Computed values

compound; symmetry; theory; result
Mg2ScPd3; P4/mmm; WC; N(E) within ~0.2 eV of E_F 0.462 states/eV per atom
Ag3Mg4PtSb4; P-43m; r²SCAN-L; N(E) within ~0.4 eV of E_F 0.226 states/eV per atom